First-principles data

Within HSE, polar orthorhombic (Pca21) ZrO2 with Ni on 6.25% of the cation sites and compensating vacancies on 3.12% of the O sites (stress-free, one quasi-random Zr30Ni2O62 cell, single domain, axis 1 the long one and 3 along the polarization as counted from fluorite) (remark: not checked against measurements) is found to have an elastic constant C11 of 306 GPa, an elastic constant C22 of 377 GPa, an elastic constant C33 of 384 GPa, an elastic constant C23 of 129 GPa, an elastic constant C13 of 90 GPa and an elastic constant C12 of 122 GPa.
HfO2 (polar orthorhombic, No. 29) doped with Gd on 6.25% of cation sites and F on 3.12% of anion sites (zero stress, single Hf30Gd2O62F2 SQS, single domain, axis 1 ∥ long axis, axis 3 ∥ P (fluorite reference)) was studied in r²SCAN+rVV10 (remark: not checked against measurements), where its elastic constant C11 equals 385 GPa, its elastic constant C22 equals 403 GPa, its elastic constant C33 equals 395 GPa, its elastic constant C23 equals 134 GPa, its elastic constant C13 equals 117 GPa and its elastic constant C12 equals 153 GPa.
Within DFT-LDA, Ca,W-codoped polar orthorhombic ZrO2 (Pca2₁) with 6.25% Ca and 6.25% W on the cation sites (zero stress, single Zr28Ca2W2O64 SQS, single domain, axis 1 ∥ long axis, axis 3 ∥ P (fluorite reference)) (remark: not checked against measurements) is found to have an elastic constant C11 of 372 GPa, an elastic constant C22 of 372 GPa, an elastic constant C33 of 353 GPa, an elastic constant C23 of 128 GPa, an elastic constant C13 of 122 GPa and an elastic constant C12 of 153 GPa.
wurtzite ZnO with Be on 25% of the cation sites ((0001) film at +3% biaxial strain, one quasi-random Zn36Be12O48 cell, single domain) was studied in r²SCAN+rVV10 (remark: not checked against measurements), where its elastic constant C11 equals 221 GPa, its elastic constant C12 equals 110 GPa, its elastic constant C13 equals 108 GPa, its elastic constant C33 equals 199 GPa and its elastic constant C44 equals 57 GPa.
polar orthorhombic (Pca21) ZrO2 with Y on 6.25% of the cation sites and compensating vacancies on 1.56% of the O sites ((001) film at -3% biaxial strain, one quasi-random Zr30Y2O63 cell, single domain, axis 1 the long one and 3 along the polarization as counted from fluorite) was studied in GGA-PBEsol (remark: not checked against measurements), where its elastic constant C11 equals 424 GPa, its elastic constant C22 equals 364 GPa, its elastic constant C33 equals 404 GPa, its elastic constant C23 equals 153 GPa, its elastic constant C13 equals 146 GPa and its elastic constant C12 equals 212 GPa.
wurtzite ZnO with Na on 16.7% of the cation sites and Al on 16.7% of the cation sites (stress-free, one quasi-random Zn32Na8Al8O48 cell, single domain) was studied in HSE (remark: not checked against measurements), where its elastic constant C11 equals 173 GPa, its elastic constant C12 equals 92 GPa, its elastic constant C13 equals 80 GPa, its elastic constant C33 equals 159 GPa and its elastic constant C44 equals 41 GPa.
(Ca, Nb)-codoped w-GaN with Ca on 33.3% and Nb on 16.7% of cation sites (no applied stress, one SQS realization with cell contents Ga24Ca16Nb8N48, uniformly poled (one domain)) was studied in GGA-PBEsol (remark: not checked against measurements), where its elastic constant C11 equals 156 GPa, its elastic constant C12 equals 86 GPa, its elastic constant C13 equals 70 GPa, its elastic constant C33 equals 102 GPa and its elastic constant C44 equals 42 GPa.
(Ca, Ti)-codoped w-AlN with Ca on 16.7% and Ti on 16.7% of cation sites ((0001) thin film under +1% biaxial strain, one quasirandom Al32Ca8Ti8N48 supercell, monodomain state) was studied in GGA-PBEsol (remark: not checked against measurements), where its elastic constant C11 equals 264 GPa, its elastic constant C12 equals 124 GPa, its elastic constant C13 equals 110 GPa, its elastic constant C33 equals 203 GPa and its elastic constant C44 equals 84 GPa.